PBEsol on HSE06 geometries run on alpha-aluminium oxide, missing Al atom, charge +3, spin 2, about C1 symmetry, nucleus: O with 3 Al at 1.88 to 1.96 Å, with the most spin, mean of 3 alike (remark: a lower, rearranged state exists; the state is in doubt; the ground state is unsure) finished: Fermi contact hyperfine coupling a_iso of ¹⁷O = -7.56 MHz, ¹⁷O anisotropic HFCC A_aniso (A∥ = A_iso + 2A_aniso) = -22.3 MHz, e²qQ/h for ¹⁷O = -8.40 MHz, net spin within the atom's Voronoi cell = 0.624 electrons